## monolayer GaSe-type AlTe on a polar monolayer of α-In2Se3-type In2S3, 1×1 on 1×1 cells, the polar layer strained to fit, the polar layer's dipole towards GaSe-type AlTe, which lies on its fourfold side
optB86b-vdW results
remark: not checked against measurements
valence band offset (GaSe-type AlTe's edge minus the polar layer's): 0.166 eV
valence band edge of GaSe-type AlTe relative to the vacuum below the polar layer: -6.985 eV

## monolayer ZrS2 on a polar monolayer of α-In2Se3-type Al2Se3, 1×1 on 1×1 cells, the polar layer strained to fit, the polar layer's dipole towards ZrS2, which lies on its fourfold side
rev-vdW-DF2 with spin-orbit coupling results
remark: not checked against measurements; rough, as the gap is nearly or fully closed
ΔEv (ZrS₂ edge minus polar-layer edge): -1.174 eV
vacuum-aligned VBM of ZrS₂ (vacuum taken below the polar layer): -7.422 eV
CBM of ZrS₂ relative to the CBM of the polar layer: -1.559 eV
ECB of ZrS₂ on the vacuum scale (zero in the vacuum beneath the polar layer): -6.366 eV